Calculated properties

Compound	Space group	Case	Method	Remark	Result
amorphous Ga-Zn oxide (Ga:Zn = 2:1)	-	Zn atom (with a share of the trapped electrons; neighbours O at 1.94, 2.12 and 2.13 Å; nearest metal Ga at 2.39 Å; 4.01 Å from the defect) at interstitial H (charge -1; as a hydroxyl; nearest metals Ga at 2.5 Å, Zn at 2.5 Å, Ga at 2.5 Å, Ga at 2.7 Å and Ga at 2.8 Å)	LAK on r2SCAN geometries	such values missed their lab check; a learned potential made the glass; metals trap two of the electrons; the sign means little, as η is near 1	C_Q(⁶⁷Zn) -22.7 MHz; EFG asymmetry parameter η 0.96
gas-phase dissociative electron attachment e⁻ + Ir(dmae) → Ir⁻ + dmae	-	dmae: 2-dimethylaminoethoxo	CCSD(T)//ωB97X-D3(BJ)	not checked against measurements	reaction threshold energy from thermochemistry at 0 K 2.00 eV
Ga-Zn-O in the amorphous phase (Ga:Zn at. ratio 1:1)	-	O atom (bonded to 1 Ga and 3 Zn; to 1 Ga and 2 Zn without the defect; 3.81 Å from the defect) at an O vacancy with one H 4.0 Å away (charge -1; as H on metal; the missing O was bonded to 2 Ga and 2 Zn; the metals nearest to the vacant site are Ga at 1.3 Å, Zn at 1.8 Å, Zn at 2.1 Å, Zn at 3.2 Å and Zn at 3.4 Å)	HSE06 on r2SCAN geometries	such values missed their lab check; a learned potential made the glass; metals trap two of the electrons	¹⁷O C_Q 2.23 MHz
m-hafnium(IV) oxide	-	Pd_Hf, charge +1, spin 1/2, about C1 symmetry, nucleus: Pd with 6 O at 1.94 to 2.11 Å, part of the defect, 2.01 Å from the atom with the most spin	r2SCAN on HSE06 geometries	transition-metal guests' couplings missed their lab check; the orbital term is left out, and may be large	b(¹⁰⁵Pd) [A∥ = a + 2b] 6.11 MHz
sinoite (disilicon dinitride oxide)	-	Sc_Si, charge +1, spin 1, about C1 symmetry, nucleus: Si with 1 O at 1.61 Å and 3 N at 1.70 to 1.73 Å, 3.36 Å from the atom with the most spin	HSE	the isotropic part lacks core polarization	isotropic hyperfine interaction with the ²⁹Si nucleus 13.7 MHz; silicon-29 dipolar hyperfine coupling constant (A∥ − A_iso)/2 0.25 MHz
In-Ga-Zn oxide (amorphous, 10:1:1 metal atomic ratio)	-	O atom (bonded to 2 In and 2 Zn; 2.64 Å from the defect) at an O vacancy (charge +2; the missing O was bonded to 2 In and 1 Zn; nearest metals Zn at 1.9 Å, In at 2.2 Å, In at 2.3 Å, In at 3.2 Å and In at 3.5 Å)	r²SCAN	such values missed their lab check; a learned potential made the glass	¹⁷O C_Q 3.13 MHz; EFG asymmetry parameter η 0.82
initially bare α-Al2O3(1-102), after replacing 8.2 O per nm² by S	-	reaction O(surface) + H2S(g) → S(surface) + H2O(g), 1.22 nm^2 surface supercell	RPBE//r2SCAN+rVV10	not checked against measurements; a rebuilt layer, which a real surface needn't reach	average reaction energy from zero to this coverage 0.42 eV; average reaction energy from 6.6 per nm² to this coverage 0.47 eV
manganese at a Σ5 (001) twist boundary in body-centered cubic molybdenum	-	solute in place of Mo, solute density per area 2.01 nm⁻²	GGA-PBEsol	the functionals differ on the solute's moment	μ(Mn solute) 1.21 Bohr magnetons
3R-MoS2	R3m	Sr on Mo's site	DD-RSH-CAM	-	shortest Sr–S bond length, q = 0 2.69 Å; magnitude of the Sr displacement from its lattice site for defect charge 0 0.13 Å; shortest Sr–S bond length, q = -1 2.70 Å; magnitude of the Sr displacement from its lattice site for defect charge -1 0.06 Å; shortest Sr–S bond length, q = -2 2.68 Å; magnitude of the Sr displacement from its lattice site for defect charge -2 0.03 Å
interstitial H near the interfaces of the ZrO2/SiO2 stack on Si(001)	-	located 2.0 Å into the amorphous ZrO2 film from interface 3, the second SiO2/ZrO2 interface, attached to 1 O at charge +1 and to 2 Zr at charge -1	HSE	one site in one model; shallow levels aren't counted; its depth differs with its charge	charge state of lowest formation energy with EF at the silicon valence band edge 1 e; thermodynamically stable charge state for EF at the Si CBM -1 e
GaP	F-43m	interstitial Cu at the P core of the 30° Shockley partial, Burgers vector 1/6⟨112⟩, line along ⟨110⟩, glide plane (111), core structure: glide set, with its core atoms paired along the line, one defect per 15.4 Å of line	r²SCAN	this method missed its lab check in Si; includes the potential of a charged line, which depends on the cell	dislocation binding energy with the Fermi level at the middle of the band gap, positive if attractive, defect charge +1 in the bulk and -1 at the dislocation core 1.69 eV; Eb to the dislocation (q = +1, Eb > 0 attractive) 0.14 eV; Eb to the dislocation (q = -1, Eb > 0 attractive) 3.24 eV
TaC (tantalum(IV) carbide)	Fm-3m	phosphorus trapped by the tantalum vacancy, vacancy creation plus P insertion beside 3 C, PH3 dissociating to supply P and give off H2, removed Ta at the pure element's chemical potential	PBEsol on rescaled r2SCAN geometries	not checked against measurements	dissolution energy neglecting zero-point vibrations 4.34 eV; ZPE-corrected solution energy (ZPE from r2SCAN) 4.16 eV
otherwise Cl-terminated Si(001)-(2×1)	-	reaction SnCl2(g) → SnCl2* (addition to dangling bonds; the Sn atom bridges the two sites) at the two atoms of one dimer (bare Ge and bare Ge), slab area 2.36 nm² per cell	r2SCAN+rVV10	-	Δμz (outward), adsorbed-product state minus pre-step surface -0.23 e Å
intermediate in the gas-phase formation of WH2(O)Cl2 and BH2Cl from WH(O)Cl3 and BH3 via ligand exchange	-	spin multiplicity 1, containing both the breaking and the forming bonds	ωB97X-D3(BJ)	-	B-Cl bond distance (bond that forms during the reaction) 1.89 Å; boron-chlorine bond order from Mayer analysis for the bond that the reaction forms 0.86
the aqueous cleavage of the Si-Si bond of Si(OH)3-SiH2BH3⁻ (a cluster model of boron-doped silicon) by OH⁻	-	3 further explicit waters, etchant at 1 mol/L, an alternative to the lowest path found, associative path	PBE0-D3(BJ)/SMD//B3LYP-D4	this method missed its lab check; continuum solvation is poor at so high a charge	ΔG‡ at 25 °C (maximum rise in G from the reactants or any prior minimum) 89.3 kJ mol⁻¹
In-Ga-Zn oxide (amorphous, 2:1:2 metal atomic ratio)	-	9 O atoms (those within 4 Å of the defect) at interstitial H (charge -1; as H on metal; nearest metals Zn at 1.6 Å, Ga at 2.9 Å, In at 3.0 Å, Zn at 3.0 Å and In at 3.5 Å)	r²SCAN	not checked against measurements; a learned potential made the glass; usually not the lowest form at this charge; without the cell's charged background, about 0.2 eV higher per unit of positive charge	mean O 1s binding energy shift in the initial-state approximation, relative to the same atoms without the defect -0.20 eV